With r²SCAN, we obtain for an O atom (bonded to 1 In and 2 Ga; 3.15 Å from the defect) at an O vacancy (charge +2; the missing O was bonded to 1 In, 1 Ga and 1 Zn; nearest metals Ga at 1.7 Å, Zn at 2.4 Å, In at 2.9 Å, Zn at 3.1 Å and In at 3.6 Å) in InGaZnO$_{4}$ quenched into the amorphous state at 270 K ps⁻¹ (remark: such values missed their lab check; a learned potential made the glass; the structure isn't a minimum in HSE06) an oxygen-17 quadrupolar coupling C_Q of 5.40 MHz and an electric field gradient asymmetry parameter of 0.29.